Calculations on the ordered Ge0.5Si0.5O2(100) surface (Cmmm) (15.2 Å thick layer) with SCAN yield a computed energy gap of 3.5 eV.